Calculations on an O atom (bonded to 1 In and 3 Ga; 2.99 Å from the defect) at an O vacancy (charge +2; the missing O was bonded to 1 In, 2 Ga and 1 Zn; nearest metals Ga at 2.2 Å, Ga at 2.2 Å, In at 2.3 Å, Zn at 2.7 Å and In at 3.3 Å) in amorphous InGaZnO4 with r2SCAN meta-GGA (remark: such values missed their lab check; a learned potential made the glass) yield a C_Q(¹⁷O) of 2.99 MHz and an asymmetry ηQ of the quadrupole coupling tensor of 0.17. Calculations on an O atom (bonded to 1 In, 1 Ga and 2 Zn at 1.84 to 2.19 Å) in amorphous In-Ga-Zn oxide (In:Ga:Zn = 1:1:2) (defect-free, quenched sample 4) with LAK on r²SCAN geometries (remark: such values missed their lab check; a learned potential made the glass; the sign means little, as η is near 1) yield a C_Q(¹⁷O) of 3.90 MHz.